{"formula": "ZnSbAsO₆", "sg": "P3̄1c", "xc": "r²SCAN", "B/G": 2.30, "longitudinal elastic wave velocity (v_l) [km/s]": 6.31, "speed of sound (transverse waves) [km/s]": 3.31, "Debye velocity [km/s]": 3.70, "θ_Debye [K]": 499, "minimum lattice contribution to the thermal conductivity [W/mK]": 1.5}
{"formula": "Ag2S3", "sg": "Fdd2", "xc": "HSE", "calculated smallest direct band-gap energy E_g,dir [eV]": 1.76, "calculated fundamental gap including spin–orbit effects [eV]": 1.71}
{"formula": "Mg₃Ag₃Au₂", "sg": "Pmmm", "xc": "r²SCAN", "elastic stiffness constant C44 [GPa]": 57.9, "elastic stiffness constant C55 [GPa]": 59.6, "elastic stiffness constant C66 [GPa]": 14.1}
{"formula": "AuBi₃", "sg": "P2₁/m", "xc": "r2SCAN+rVV10", "shear modulus G [GPa]": 13.7, "elastic modulus (E) [GPa]": 37.7, "Poisson's ratio σ": 0.38, "D_calc [g/cm³]": 12, "bulk modulus under hydrostatic loading [GPa]": 51.0, "A^U": 1.9}
{"formula": "YNiRuB₂", "sg": "I4̄m2", "xc": "r²SCAN", "ruthenium electric field gradient (V_zz) [×10²¹ V/m²]": 6.72, "(V_xx − V_yy)/V_zz at the Ru site": 0.00, "magnitude of the Ru quadrupole coupling constant [MHz]": 74.7, "position of the highest-frequency peak in the ruthenium NQR spectrum [MHz]": 22.4, "boron electric field gradient (V_zz) [×10²¹ V/m²]": 0.97, "(V_xx − V_yy)/V_zz at the B site": 0.72}
{"formula": "Sr₂PO₃N", "sg": "Pnma", "xc": "r²SCAN", "B/G": 2.12, "longitudinal elastic wave velocity (v_l) [km/s]": 5.62, "speed of sound (transverse waves) [km/s]": 3.02, "Debye velocity [km/s]": 3.37, "θ_Debye [K]": 417, "minimum lattice contribution to the thermal conductivity [W/mK]": 1.1}
{"formula": "KHgAsO₄", "sg": "I4̄", "xc": "HSE", "calculated band gap E_g [eV]": 3.45}
{"formula": "Sc6MoBi2", "sg": "P-62m", "xc": "r²SCAN", "molybdenum electric field gradient (V_zz) [×10²¹ V/m²]": 12.0, "(V_xx − V_yy)/V_zz at the Mo site": 0.00, "magnitude of the Mo quadrupole coupling constant [MHz]": 6.38, "position of the highest-frequency peak in the molybdenum NQR spectrum [MHz]": 1.91, "bismuth electric field gradient (V_zz) [×10²¹ V/m²]": 0.35, "(V_xx − V_yy)/V_zz at the Bi site": 0.00}
{"formula": "NaBaLaBr₆", "sg": "P3̄1c", "xc": "HSE", "calculated smallest direct band-gap energy E_g,dir [eV]": 5.67, "calculated fundamental gap including spin–orbit effects [eV]": 5.49, "calculated minimum vertical band gap in the presence of SOC [eV]": 5.60}
{"formula": "ZrAuZn", "sg": "Immm", "xc": "r²SCAN", "imaginary dielectric function ε_2 (interband only) at 3 eV": 12, "imaginary dielectric function ε_2 (interband only) at 5 eV": 8.9}
{"formula": "Ba₈Mg₂Au", "sg": "C2/m", "xc": "r²SCAN", "magnetic polarization J [T]": 0.035, "degree of spin polarisation at the Fermi energy [%]": 24}
{"formula": "Y₂RuAuC", "sg": "P4/mmm", "xc": "r²SCAN", "shortest Ru–C bond length [Å]": 1.93, "shortest Y–C bond length [Å]": 2.49, "shortest Y–Au bond length [Å]": 3.15}
{"formula": "C₃H₆N₂O₄", "sg": "P2₁/c", "xc": "r2SCAN+rVV10", "CBM effective mass [m₀]": 8.10}
{"formula": "V₃Co₂Ga₂", "sg": "R3̄m", "xc": "r²SCAN", "N(E_F) [per eV per atom]": 0.60}
{"formula": "RbTlGeS₃", "sg": "C2/m", "xc": "r2SCAN+rVV10", "electron effective mass for density of states calculations [m₀]": 1.7, "effective density of states at the conduction band edge at 300 K [cm^-3]": 5.4e+19, "energy difference between the first and second conduction bands [eV]": 0.91, "valence-band hole effective mass [m₀]": 1.2, "hole DOS mass m_dh [m₀]": 2.7, "effective valence band density of states (300 K) [cm^-3]": 1.1e+20}
{"formula": "BiPdIn2S6", "sg": "P21/m", "xc": "r2SCAN+rVV10", "density of states at the Fermi level with spin-orbit coupling [per eV per atom]": 0.09}
{"formula": "Ti₂AuAl", "sg": "P4/mmm", "xc": "r²SCAN", "bulk modulus [GPa]": 138}
{"formula": "Cu₂Zn₈Ga", "sg": "C2/m", "xc": "r²SCAN", "Cu 3d orbital occupancy per atom": 9.8, "centre of gravity of the occupied Cu 3d states with respect to the Fermi energy [eV]": -3.38, "Zn 3d orbital occupancy per atom": 10, "centre of gravity of the occupied Zn 3d states with respect to the Fermi energy [eV]": -7.79, "Ga 4s orbital occupancy per atom": 1.7, "centre of gravity of the occupied Ga 4s states with respect to the Fermi energy [eV]": -6.80}
{"formula": "YCu₄Al₈", "sg": "I4/mmm", "xc": "r²SCAN", "N(E_F) [per eV per atom]": 0.25}
{"formula": "FeRhAu", "sg": "Cmcm", "xc": "r²SCAN", "CIE 1976 lightness": 82, "a*": 1, "CIE b*": 2, "CIELAB chroma C*": 2}
{"formula": "CoMnRuO₆", "sg": "P4₂nm", "xc": "r2SCAN+U", "avg. Bader charge (Co) [e]": 1.59, "avg. Bader charge (Mn) [e]": 2.03, "avg. Bader charge (Ru) [e]": 2.09, "avg. Bader charge (O) [e]": -0.95}
{"formula": "Ag₅TeSe₂", "sg": "I4/mmm", "xc": "r2SCAN+rVV10", "plasma energy ħω_p [eV]": 2.91, "RMS Fermi velocity [×10⁵ m/s]": 3.62, "resistivity–mean free path product (ρλ) [×10⁻¹⁶ Ω m²]": 21.8, "smallest principal plasma frequency [eV]": 2.73, "maximum Drude plasma frequency [eV]": 3.25, "resistivity × MFP along the best axis [×10⁻¹⁶ Ω m²]": 17.8}
{"formula": "NiZn₅", "sg": "P6̄2m", "xc": "r²SCAN", "shear modulus G [GPa]": 47.6, "elastic modulus (E) [GPa]": 126, "Poisson's ratio σ": 0.32, "D_calc [g/cm³]": 8.19, "bulk modulus under hydrostatic loading [GPa]": 119, "A^U": 0.43}
{"formula": "PbLuCuSe₃", "sg": "Cmcm", "xc": "r²SCAN", "remark": "elastically unstable", "elastic stiffness constant C44 [GPa]": -2.8, "elastic stiffness constant C55 [GPa]": 29.4, "elastic stiffness constant C66 [GPa]": 38.7}